DFT results

At the SOGGA level, PtCd2Ag2 in Cm (remark: doubtful: it includes the strain energy of another functional's geometry) shows an energy of formation of -0.12 eV per atom.

At the HSEsol level, Zn substituting for Ni (14-fold site) in Ni3B in Cmcm (1 in 18) shows a density of states within about 0.4 eV of the Fermi level of 0.374 states/eV per atom.

According to DFT-PBEsol, ordered CoSi$_{0.5}$Ge$_{0.5}$ in No. 8 has an energy of formation of -0.43 eV per atom.

At the r²SCAN0 level, Tl$_2$SnFCl$_5$ in No. 107 shows a calculated band gap of 4.88 eV.

At the MACE-MPA-0+D3(BJ) (machine-learned potential) level, a neutral In vacancy defect (site 1 of 4) in In$_4$Ga$_2$P$_5$As in No. 8 (36-site supercell, all Δμ = 0 relative to the elemental phases) shows a defect formation energy of 2.04 eV.

According to optB88-vdW, the (101) surface of Ta2Ru3Al in P4/mmm (11.8 Å film) (remark: doubtful: it includes the strain energy of another functional's geometry) has a surface energy of 3.06 J/m².

According to r²SCAN+SOC, Ti at the Zr position (site 1 of 3) in HfZr$_3$Sn$_2$N$_2$ in No. 156 (on 1 of 12 sublattice sites) (remark: doubtful) has a density of states within about 0.4 eV of the Fermi level of 0.470 states/eV per atom.

According to DFT (r2SCAN), a (100) slab of CdZn$_2$O$_3$ in No. 119 (8.3 Å thick) has an ionization potential of 5.77 eV.

According to MN15-L, Ca at the Sn position in L12 Pt$_3$Sn in No. 221 (on 1 of 8 sublattice sites) has a density of states within about 0.4 eV of the Fermi level of 0.404 states/eV per atom.

According to hybrid DFT (HSE06), the (11-20) surface of Rh3Cu in R-3m (5.3 Å film) has a work function of 4.66 eV.

According to hybrid DFT (HSE06), a (010) slab of TaRu$_3$Co$_2$Al$_4$ in No. 38 (6.3 Å thick) has a density of states within about 0.2 eV of the Fermi level of 0.349 states/eV per atom, a spin polarisation near the Fermi level of 8.00 % and a largest spin moment on one atom of 1.798 μB.

At the DFT-PBEsol level, neutral Li at an interstitial site in Ga$_7$P$_4$AsSb$_2$ in No. 8 (28-atom simulation cell) (remark: doubtful: it relaxed to a cell whose proportions differ from the given one's by over 8%) shows a calculated widest gap near the Fermi level of 0.374 eV and a calculated gap between filled and empty levels of 0.000 eV.

According to DFT (r2SCAN), neutral C at an interstitial site in Cu$_3$Si in No. 12 (32-atom cell, Cu-rich growth conditions) (remark: doubtful) has a defect formation energy of 2.81 eV.

At the SCAN+rVV10 level, Cs$_4$RhO$_4$ in No. 87 (remark: not the ground state; doubtful: it includes the strain energy of another functional's geometry) shows an energy of formation of -1.37 eV per atom.

At the HISS level, Nb2CuAl3 in P63/mmc shows a density of states within about 0.4 eV of the Fermi level of 0.185 states/eV per atom, a shear modulus (Hill average) of 130.7 GPa, a Young's modulus (Hill average) of 311.6 GPa, an elastic constant C11 of 335.6 GPa, an elastic constant C12 of 68.59 GPa and an elastic constant C13 of 85.90 GPa.

According to DFT-PBEsol, a neutral Y vacancy defect in Rb$_2$KYF$_6$ in No. 14 (40-atom simulation cell) has a net spin moment of the cell of 3 μB and a largest spin moment on one atom of 0.561 μB.

At the DFT (r2SCAN) level, the (10-10) surface of Mg2Ni3As in P63/mmc (8.6 Å film) shows a surface energy of 1.60 J/m².

At the DFT-PBEsol level, Ir$_3$Ni in No. 123 shows a density of states within about 0.4 eV of the Fermi level of 1.151 states/eV per atom.

According to hybrid DFT (HSE06), a two-dimensional structure of WSnS$_2$Te$_2$ in No. 8 (layer number N = 1) (remark: doubtful) has a work function of 5.34 eV.

At the hybrid DFT (HSE06) level, a neutral Ta-on-Ir antisite defect in MgTaIr$_2$ in No. 123 (32-site supercell, all Δμ = 0 relative to the elemental phases) (remark: doubtful: it includes the strain energy of another functional's geometry) shows a defect formation energy of 2.58 eV.

At the SCAN level, KMgSbBr6 in P312 shows a volume of 34.2 Å³ per atom.

According to hybrid DFT (HSE06), Zn14FeS6Se9 in P1 has a calculated widest gap near the Fermi level of 2.483 eV, a calculated gap between filled and empty levels of 2.483 eV and a largest spin moment on one atom of 3.551 μB.

According to TASK, Ag at the Ca position in CaMgVO$_4$F in No. 15 (on 1 of 4 sublattice sites) has a net spin moment of the cell of 0.996 μB and a largest spin moment on one atom of 0.484 μB.

At the hybrid DFT (HSE06) level, Cu at the Au position (8-fold site) in Ba$_3$Au$_8$Sn$_3$ in No. 12 (4.17% Cu substitution) shows a density of states within about 0.4 eV of the Fermi level of 0.358 states/eV per atom.

According to DFT (r2SCAN), a neutral S vacancy defect (site 5 of 6) in Cd$_2$Zn$_5$S$_6$Se in No. 160 (42-site supercell, all Δμ = 0 relative to the elemental phases) has a defect formation energy of 3.60 eV.

According to WC, a neutral Sc vacancy defect (site 2 of 2) in LiSc$_2$NbO$_6$ in No. 146 (40-site supercell, all Δμ = 0 relative to the elemental phases) (remark: doubtful: it includes the strain energy of another functional's geometry) has a defect formation energy of 13.77 eV.

According to PET-MAD-S 1.6 (machine-learned potential), Ca$_6$SnSiNF in No. 216 (remark: doubtful: the cell and its end members may not have kept one structure) has an energy of mixing from Ca6Sn2NF and Ca6Si2NF in the Fm-3m structure of 5.005 meV/atom.

According to DFT (LDA), USb in No. 225 has a net moment of 1.25 μB per atom.

At the HISS level, a (010) slab of ordered In$_{0.5}$Ga$_{0.5}$S in No. 11 (9.2 Å thick) shows an electron affinity of 3.34 eV.

At the DFT (r2SCAN) level, a neutral Cu vacancy in BaCu2GeS4 in P3121 (24-atom cell) (remark: doubtful: the moment doesn't fit the electron count, so bands are partly filled on this k-mesh) shows a net spin moment of the cell of 0.750 μB and a largest spin moment on one atom of 0.137 μB.

At the mBEEF level, a (001) slab of TiPd$_4$ in No. 87 (3.8 Å thick) shows a work function of 4.58 eV.

At the hybrid DFT (HSE06) level, a neutral Zr vacancy defect in Zr$_4$IrGa in No. 97 (24-atom simulation cell) shows a density of states within about 0.4 eV of the Fermi level of 0.824 states/eV per atom.